DFT results

1. Cr3Ge on CdS(10-10): r2SCAN meta-GGA interfacial energy 1.41 J/m²